Calculated properties

With PBE0-D3(BJ)//ωB97X-D3(BJ), we obtain for the gas-phase reaction Si(OCH3)3(CH2CH2CH3) + Si(O)(OSiH3)3 → Si(OCH3)3(CHCH2CH3) + Si(OH)(OSiH3)3 (second reactant: a molecular model of a non-bridging oxygen, which is an Si-O radical; surface modeled: silica) (remark: not checked against measurements) a heat of reaction ΔH at 298 K of -102.8 kJ mol⁻¹.
With r²SCAN+rVV10, we obtain for the band of the Si-Si stretch of SiH3 bonded to Si (mixed with the motion of the slab's own bonds; 2 modes per cell) at the reacting site after the step Si2H6(g) → SiH3* + SiH3* (at the two atoms of one dimer (bare Si and bare Si)) on (001) face of silicon (2×1 structure, rest of the surface covered with H) (cell area 2.4 nm²) (remark: the product may have lower forms) an average length of the stretching bonds of 2.335 angstrom, a Cartesian force constant of the bonded pair projected onto the bond axis of 9.1 eV/Å² and an assigned motion's contribution to the vibrational band of 68 %.